DFT results

triclinic NiLiCl4 [P-1] by r2SCAN+U+rVV10 -> hole DOS mass mdh 3.5 mₑ, effective density of states for holes at T = 300 K 1.7e+20 per cm³, separation of the two highest valence bands in the VBM spin channel 0.06 eV
cubic MnMg6O8 [Fm-3m] by r2SCAN + SOC -> MCA constant -0.019 MJ/m³, MCA energy -0.017 meV per magnetic atom